Relaxed structures from a DFT study of the ligand transfer F* + AlCl2(CH3) → Cl* + AlFCl(CH3), which hands Cl to a top Al atom (originally bonded to 2 O and 2 F) on amorphous Al2O3 with 7.2 F per nm²

They can include metastable forms and reference structures, such as a clean host or a free molecule. Learned potentials proposed many of the starting structures, and made any amorphous part.

A slab (Al37CCl2F8H9O53), relaxed in r2SCAN+rVV10 with the first 52 atoms held:
110
Lattice="10.3634 0 0 -0.0736 10.699 0 0 0 27.5" pbc="T T F"
H 0.559 4.656 6
H 9.607 0.713 6.199
H 5.632 10.403 6.731
O 0.467 5.129 6.829
O 9.748 10.666 6.761
H 9.216 6.821 7.071
O 5.081 10.394 7.52
H 5.85 3.325 7.611
H 1.074 0.032 7.696
O 8.667 6.339 7.703
O 9.895 2.857 7.856
O 7.309 9.059 7.923
O 7.394 1.112 8.008
O 5.21 2.731 8.013
O 2.407 3.369 8.13
Al 9.449 4.684 8.081
Al 1.776 5.05 8.104
O 2.843 6.349 8.106
Al 8.641 10.293 8.097
O 1.708 0.529 8.281
Al 1.059 2.227 8.485
Al 5.694 1.061 8.626
O 7.882 4.029 8.639
O 9.609 8.793 8.656
Al 8.473 2.212 8.85
Al 5.698 9.097 8.78
Al 8.071 7.672 8.858
O 3.776 9.044 9.201
Al 3.864 3.176 9.336
O 0.419 4.942 9.326
O 9.387 0.712 9.424
Al 3.141 7.388 9.432
O 4.031 1.361 9.509
O 6.329 7.542 9.528
Al 2.936 10.63 9.5
O 5.972 10.427 9.972
Al 6.879 4.149 10.114
O 0.801 2.328 10.245
O 5.134 4.168 10.174
Al 10.305 8.272 10.16
O 1.593 7.613 10.329
O 9.011 7.104 10.36
O 7.605 2.534 10.503
O 2.728 4.054 10.619
Al 0.226 0.58 10.739
O 4.096 6.629 10.674
Al 0.954 4.024 10.781
O 1.936 10.629 10.955
O 7.274 5.504 11.122
Al 5.875 6.843 11.183
O 9.971 9.604 11.252
Al 4.009 4.947 11.604
Al 8.878 5.881 11.705
Al 5.918 10.161 11.656
O 10.053 4.511 11.904
Al 8.111 1.866 12.077
Al 1.973 7.371 12.052
O 6.33 8.465 12.159
O 9.807 1.251 12.269
O 2.364 5.778 12.449
O 6.983 0.594 12.563
O 5.296 5.863 12.564
O 4.448 10.606 12.58
Al 2.617 10.458 12.678
O 0.287 7.581 12.8
O 2.863 8.55 13.022
Al 10.031 9.263 12.951
O 3.733 3.932 13.14
O 2.36 1.532 13.234
O 8.052 3.221 13.187
O 8.79 5.92 13.544
O 0.987 10.218 13.54
Al 0.629 1.25 13.683
Al 9.627 4.145 13.751
Al 6.936 8.573 13.853
Al 5.492 0.532 13.994
Al 2.517 4.935 14.039
O 8.607 9.222 13.966
O 5.497 2.28 14.11
Al 3.666 2.447 14.086
Al 5.301 5.878 14.276
Al -0.024 6.678 14.334
O 0.773 5.139 14.405
O 0.051 2.669 14.486
Al 6.984 3.106 14.618
O 6.589 7.096 14.676
Al 3.001 7.902 14.687
O 3.617 6.24 14.783
O 6.401 10.013 14.78
F 3.958 0.776 14.973
O 6.292 4.679 15.066
F 1.315 7.657 15.172
F 9.871 0.394 15.302
F 2.798 3.48 15.265
Al 8.081 10.587 15.257
Al 7.759 5.793 15.355
O 7.812 1.68 15.48
O 8.676 4.191 15.467
F 3.844 8.921 15.65
F 9.255 6.918 15.694
Al 9.347 2.572 15.92
F 8.176 9.537 16.684
F 9.934 2.332 17.431
Cl 7.202 6.404 17.556
Al 7.962 8.493 18.159
H 0.039 7.799 18.259
C 9.713 8.317 18.931
Cl 6.296 9.386 19.07
H 10.142 9.297 19.153
H 9.684 7.752 19.865

A slab (Al37CCl2F8H9O53), relaxed in r2SCAN+rVV10 with the first 52 atoms held:
110
Lattice="10.3634 0 0 -0.0736 10.699 0 0 0 27.5" pbc="T T F"
H 0.559 4.656 6
H 9.607 0.713 6.199
H 5.632 10.403 6.731
O 0.467 5.129 6.829
O 9.748 10.666 6.761
H 9.216 6.821 7.071
O 5.081 10.394 7.52
H 5.85 3.325 7.611
H 1.074 0.032 7.696
O 8.667 6.339 7.703
O 9.895 2.857 7.856
O 7.309 9.059 7.923
O 7.394 1.112 8.008
O 5.21 2.731 8.013
O 2.407 3.369 8.13
Al 9.449 4.684 8.081
Al 1.776 5.05 8.104
O 2.843 6.349 8.106
Al 8.641 10.293 8.097
O 1.708 0.529 8.281
Al 1.059 2.227 8.485
Al 5.694 1.061 8.626
O 7.882 4.029 8.639
O 9.609 8.793 8.656
Al 8.473 2.212 8.85
Al 5.698 9.097 8.78
Al 8.071 7.672 8.858
O 3.776 9.044 9.201
Al 3.864 3.176 9.336
O 0.419 4.942 9.326
O 9.387 0.712 9.424
Al 3.141 7.388 9.432
O 4.031 1.361 9.509
O 6.329 7.542 9.528
Al 2.936 10.63 9.5
O 5.972 10.427 9.972
Al 6.879 4.149 10.114
O 0.801 2.328 10.245
O 5.134 4.168 10.174
Al 10.305 8.272 10.16
O 1.593 7.613 10.329
O 9.011 7.104 10.36
O 7.605 2.534 10.503
O 2.728 4.054 10.619
Al 0.226 0.58 10.739
O 4.096 6.629 10.674
Al 0.954 4.024 10.781
O 1.936 10.629 10.955
O 7.274 5.504 11.122
Al 5.875 6.843 11.183
O 9.971 9.604 11.252
Al 4.009 4.947 11.604
Al 5.924 10.088 11.645
Al 8.88 5.891 11.709
O 10.033 4.482 11.906
Al 1.962 7.356 12.044
Al 8.09 1.836 12.061
O 9.809 1.297 12.223
O 6.344 8.438 12.226
O 2.363 5.771 12.427
O 6.983 0.54 12.54
O 5.288 5.88 12.581
O 4.45 10.551 12.568
O 0.301 7.525 12.742
Al 2.611 10.435 12.68
O 2.791 8.57 13.041
Al 10.035 9.21 12.954
O 3.693 3.962 13.145
O 2.382 1.534 13.176
O 8.034 3.158 13.2
O 8.726 5.898 13.53
Al 0.659 1.316 13.555
O 0.909 10.276 13.6
Al 9.594 4.13 13.764
Al 5.549 0.551 13.893
O 5.47 2.303 13.897
Al 7.033 8.576 13.945
Al 3.664 2.461 14.041
Al 2.464 4.958 14.031
O 8.736 8.82 13.972
Al 5.252 5.969 14.294
Al 10.21 6.72 14.322
O 0.707 5.149 14.368
Al 6.854 3.181 14.537
O 10.318 2.522 14.567
Al 2.892 7.927 14.717
O 3.549 6.282 14.786
O 6.544 7.129 14.817
O 6.466 10.081 14.831
F 4.03 0.825 14.947
O 6.209 4.716 15.046
F 2.745 3.448 15.235
F 1.202 7.682 15.162
O 8.651 4.167 15.39
Al 7.72 5.754 15.369
O 7.416 1.929 15.707
F 3.704 8.976 15.678
F 9.166 6.81 15.757
Al 9.135 2.492 15.9
Al 7.557 0.194 16.056
F 9.321 0.569 16.051
F 9.426 2.879 17.583
F 7.214 10.283 17.55
Cl 7.493 5.551 17.761
Cl 0.725 5.424 17.889
Al 9.321 4.457 18.525
C 9.001 3.969 20.355
H 8.09 3.376 20.465
H 9.829 3.381 20.757
H 8.892 4.854 20.987

A slab (Al37CCl2F8H9O53), relaxed in r2SCAN+rVV10 with the first 52 atoms held:
110
Lattice="10.3634 0 0 -0.0736 10.699 0 0 0 27.5" pbc="T T F"
H 0.559 4.656 6
H 9.607 0.713 6.199
H 5.632 10.403 6.731
O 0.467 5.129 6.829
O 9.748 10.666 6.761
H 9.216 6.821 7.071
O 5.081 10.394 7.52
H 5.85 3.325 7.611
H 1.074 0.032 7.696
O 8.667 6.339 7.703
O 9.895 2.857 7.856
O 7.309 9.059 7.923
O 7.394 1.112 8.008
O 5.21 2.731 8.013
O 2.407 3.369 8.13
Al 9.449 4.684 8.081
Al 1.776 5.05 8.104
O 2.843 6.349 8.106
Al 8.641 10.293 8.097
O 1.708 0.529 8.281
Al 1.059 2.227 8.485
Al 5.694 1.061 8.626
O 7.882 4.029 8.639
O 9.609 8.793 8.656
Al 8.473 2.212 8.85
Al 5.698 9.097 8.78
Al 8.071 7.672 8.858
O 3.776 9.044 9.201
Al 3.864 3.176 9.336
O 0.419 4.942 9.326
O 9.387 0.712 9.424
Al 3.141 7.388 9.432
O 4.031 1.361 9.509
O 6.329 7.542 9.528
Al 2.936 10.63 9.5
O 5.972 10.427 9.972
Al 6.879 4.149 10.114
O 0.801 2.328 10.245
O 5.134 4.168 10.174
Al 10.305 8.272 10.16
O 1.593 7.613 10.329
O 9.011 7.104 10.36
O 7.605 2.534 10.503
O 2.728 4.054 10.619
Al 0.226 0.58 10.739
O 4.096 6.629 10.674
Al 0.954 4.024 10.781
O 1.936 10.629 10.955
O 7.274 5.504 11.122
Al 5.875 6.843 11.183
O 9.971 9.604 11.252
Al 4.009 4.947 11.604
Al 5.914 10.111 11.647
Al 8.885 5.882 11.698
O 10.037 4.485 11.915
Al 1.984 7.348 12.04
Al 8.088 1.853 12.076
O 9.805 1.297 12.227
O 6.333 8.451 12.195
O 2.364 5.756 12.425
O 6.978 0.555 12.546
O 5.285 5.87 12.572
O 4.45 10.572 12.58
O 0.325 7.51 12.73
Al 2.612 10.451 12.688
Al 10.058 9.197 12.94
O 2.796 8.57 13.052
O 2.377 1.543 13.193
O 8.023 3.17 13.22
O 3.709 3.961 13.164
O 8.714 5.887 13.531
Al 0.647 1.322 13.573
O 0.908 10.277 13.599
Al 9.593 4.111 13.788
Al 5.562 0.553 13.923
Al 7.035 8.571 13.895
O 8.755 8.701 13.908
O 5.489 2.303 14.009
Al 2.445 4.949 14.031
Al 3.673 2.458 14.069
Al 5.216 5.932 14.283
Al 10.187 6.752 14.318
O 0.69 5.176 14.39
O 10.322 2.561 14.554
Al 6.918 3.152 14.64
O 6.526 7.113 14.714
Al 2.878 7.928 14.726
O 3.524 6.277 14.789
O 6.49 10.059 14.81
F 4.01 0.788 14.947
O 6.203 4.716 15.073
F 2.734 3.456 15.244
Al 7.711 5.763 15.19
F 1.175 7.702 15.18
O 8.59 4.161 15.43
O 7.516 1.846 15.737
F 3.681 8.941 15.733
F 9.144 6.718 15.797
F 9.434 0.498 15.934
Al 7.707 0.072 16.01
Al 9.224 2.507 15.997
F 8.268 9.093 16.507
F 9.795 2.63 17.539
Cl 6.711 6.735 17.799
Al 7.791 8.564 18.114
Cl 6.587 10.521 18.064
H 9.803 7.721 19.378
H 9.77 9.491 19.385
C 9.151 8.594 19.465
H 8.724 8.579 20.47
